First-principles data

formula	symmetry	system	method	remark	result
NbB3	R-3m	-	PBEsol	-	theoretical band gap 0.00 eV
RhTa2Zr2	I4/mmm	-	PET-OMAD-S (machine-learned potential)	-	lowest ω_opt(Γ) (< 0 if imaginary) 82.74 1/cm
AgSr2LiO4	P4/mmm	uniaxial [001] strain of +1.5%	r2SCAN	without LO-TO splitting	ω_max(Γ) 587 1/cm
Ru2SrGeAs	I4mm	-	PET-OMat-S (machine-learned potential)	-	elastic stiffness c44 49.67 GPa; νH 0.208; polycrystalline P-wave velocity 4.490 km/s; speed of sound (shear waves, polycrystal) 2.725 km/s; Debye temperature ΘD from the average sound velocity 332.0 K
Ru3MoGe2	P4/mmm	-	HSE12s	-	bulk elastic modulus 288 GPa
MgNiGe	P4/nmm	-	LDA	-	average DOS within approximately ±0.2 eV of the Fermi level 0.571 states/eV per atom
AgCaP	P6_3/mmc	-	HSE06	-	lowest ω_opt(Γ) (< 0 if imaginary) 49.31 1/cm
ZnBeTe2	Pmn2_1	uniaxial [001] strain of -1.2%	PBEsol	without LO-TO splitting	ω_max(Γ) 488 1/cm
Pt5Mn	Cmmm	-	r2SCAN	-	formation enthalpy -0.36 eV/atom
Cs2RbWBr6	Fm-3m	-	EV93	-	theoretical band gap 0.00 eV
Sn3S2Se4	P-3m1	lattice fixed to that of Zr3S2Se4	rVV10	without LO-TO splitting	ω_max(Γ) 315 1/cm
AlCo2Si	P4/mmm	-	HSE06	-	theoretical band gap 0.00 eV